{"formula": "TiNbO4", "sg": "I4_1/a, No. 88", "xc": "DFT (LDA)", "electronic DOS in a window of about ±0.4 eV centered on the Fermi energy [states/eV per atom]": 0.655}
{"formula": "SnCdO2", "sg": "Pm", "case": "on the lattice of SnZnO2", "xc": "RPBE", "electronic DOS in a window of about ±0.4 eV centered on the Fermi energy [states/eV per atom]": 0.086}
{"formula": "filled skutterudite LaFe4Sb12", "xc": "DFT-r2SCAN", "electronic DOS in a window of about ±0.4 eV centered on the Fermi energy [states/eV per atom]": 0.262, "spin polarisation in the vicinity of the Fermi level [%]": -78.22, "maximum atom-resolved spin moment [Bohr magnetons]": 0.484}
{"formula": "TiMn2", "sg": "P63/mmc", "case": "+2% biaxial strain in the (0001) plane", "xc": "DFT-PBEsol", "electronic DOS in a window of about ±0.4 eV centered on the Fermi energy [states/eV per atom]": 1.374}
{"formula": "Sn2WMoSe8", "sg": "Imm2, No. 44", "case": "uniaxial strain ε = -1.2% along [001]", "xc": "DFT-PBEsol", "electronic DOS in a window of about ±0.4 eV centered on the Fermi energy [states/eV per atom]": 0.266}
{"formula": "MnFe2Ir4Ni5", "sg": "Pmmm, No. 47", "case": "with the lattice vectors of MnFe2Co4Ni5", "xc": "DFT-PBEsol", "electronic DOS in a window of about ±0.4 eV centered on the Fermi energy [states/eV per atom]": 1.207, "spin polarisation in the vicinity of the Fermi level [%]": 1.98, "maximum atom-resolved spin moment [Bohr magnetons]": 2.164}
{"formula": "Ti8N5", "sg": "P-4m2, No. 115", "xc": "DFT (LDA)", "electronic DOS in a window of about ±0.4 eV centered on the Fermi energy [states/eV per atom]": 0.572}
{"formula": "NbMoV2O8", "sg": "Pmmm, No. 47", "xc": "DFT-PBE", "electronic DOS in a window of about ±0.4 eV centered on the Fermi energy [states/eV per atom]": 0.520, "spin polarisation in the vicinity of the Fermi level [%]": 60.72, "maximum atom-resolved spin moment [Bohr magnetons]": 1.264}
{"formula": "RuNb2N3", "sg": "P-62m, No. 189", "xc": "DFT-PBE", "electronic DOS in a window of about ±0.4 eV centered on the Fermi energy [states/eV per atom]": 0.784}
{"formula": "HfZrPd2Al2", "sg": "P-62m", "case": "on the lattice of HfZrNi2Al2", "xc": "DFT-PBE", "electronic DOS in a window of about ±0.4 eV centered on the Fermi energy [states/eV per atom]": 0.464}
{"formula": "TaW2MoS8", "sg": "Pmm2", "xc": "r2SCAN+rVV10", "electronic DOS in a window of about ±0.4 eV centered on the Fermi energy [states/eV per atom]": 0.204}
{"formula": "VMo2N3", "sg": "P-6m2, No. 187", "case": "+1.6% isotropic strain within the (11-20) plane", "xc": "DFT-PBEsol", "electronic DOS in a window of about ±0.4 eV centered on the Fermi energy [states/eV per atom]": 0.501, "energy relative to the unstrained structure [meV per atom]": 11.06, "avg. in-plane stress (+ = tension) [GPa]": 12.00}
{"formula": "CuSn5O6", "sg": "P4mm, No. 99", "xc": "rev-vdW-DF2", "electronic DOS in a window of about ±0.4 eV centered on the Fermi energy [states/eV per atom]": 0.143}
{"formula": "Cu2Sc3GaO8", "sg": "R-3m, No. 166", "case": "+3% isotropic strain within the (11-20) plane", "xc": "DFT-PBE", "remark": "doubtful", "electronic DOS in a window of about ±0.4 eV centered on the Fermi energy [states/eV per atom]": 0.477, "spin polarisation in the vicinity of the Fermi level [%]": -76.12}
{"formula": "W2MoReS8", "sg": "Pmm2", "case": "+1.5% uniaxial strain along [100], other dimensions held", "xc": "DFT-r2SCAN", "electronic DOS in a window of about ±0.4 eV centered on the Fermi energy [states/eV per atom]": 0.228}
{"formula": "Ge3Bi2Te6", "sg": "R3m, No. 160", "case": "+1% isotropic strain within the (0001) plane", "xc": "rev-vdW-DF2", "electronic DOS in a window of about ±0.4 eV centered on the Fermi energy [states/eV per atom]": 0.240}
{"formula": "L12 MnZn3", "sg": "Pm-3m", "case": "spins alternating (001) planes", "xc": "DFT-PBE", "electronic DOS in a window of about ±0.4 eV centered on the Fermi energy [states/eV per atom]": 0.429, "maximum atom-resolved spin moment [Bohr magnetons]": 2.926, "energy difference ΔE with respect to the ferromagnetically initialised state [meV per Mn atom]": -48.37, "expt.": "MnZn3 (α): ordered moment = 2.5 μB (for Mn, neutron diffraction)"}
{"formula": "V2WMoTe8", "sg": "P-6m2", "xc": "rev-vdW-DF2", "electronic DOS in a window of about ±0.4 eV centered on the Fermi energy [states/eV per atom]": 0.368, "spin polarisation in the vicinity of the Fermi level [%]": -17.84, "maximum atom-resolved spin moment [Bohr magnetons]": 0.850}
{"formula": "HFeSe2", "sg": "P-1, No. 2", "xc": "DFT-r2SCAN", "electronic DOS in a window of about ±0.4 eV centered on the Fermi energy [states/eV per atom]": 0.397, "maximum atom-resolved spin moment [Bohr magnetons]": 1.495}
{"formula": "W2GeSi3", "sg": "P2/m", "case": "+1.12% shear strain between [001] and [010]", "xc": "DFT-PBEsol", "electronic DOS in a window of about ±0.4 eV centered on the Fermi energy [states/eV per atom]": 0.163, "energy relative to the unstrained structure [meV per atom]": 0.860, "shearing stress [GPa]": 1.794}
{"formula": "WCrO4", "sg": "P-421m", "case": "+3% biaxial strain in the (110) plane, other dimensions held", "xc": "DFT-PBEsol", "electronic DOS in a window of about ±0.4 eV centered on the Fermi energy [states/eV per atom]": 0.207, "maximum atom-resolved spin moment [Bohr magnetons]": 1.627, "energy relative to the unstrained structure [meV per atom]": 31.54, "avg. in-plane stress (+ = tension) [GPa]": 15.82}
{"formula": "Sn3PbGe4Si4", "sg": "Cm, No. 8", "case": "uniaxial strain ε = +0.5% along [010]", "xc": "vdW-DF-C09", "electronic DOS in a window of about ±0.4 eV centered on the Fermi energy [states/eV per atom]": 0.058}
{"formula": "Ru11Mo", "sg": "Pmm2", "case": "+3% uniaxial strain along [100]", "xc": "MS2", "electronic DOS in a window of about ±0.4 eV centered on the Fermi energy [states/eV per atom]": 0.805, "energy relative to the unstrained structure [meV per atom]": 17.42, "uniaxial stress σ (positive in tension) [GPa]": 13.24}
{"formula": "FeNiSSe", "sg": "Pmm2", "case": "+1% biaxial strain in the (001) plane", "xc": "rev-vdW-DF2", "electronic DOS in a window of about ±0.4 eV centered on the Fermi energy [states/eV per atom]": 0.736, "maximum atom-resolved spin moment [Bohr magnetons]": 1.983, "energy relative to the unstrained structure [meV per atom]": 1.060, "avg. in-plane stress (+ = tension) [GPa]": 1.102}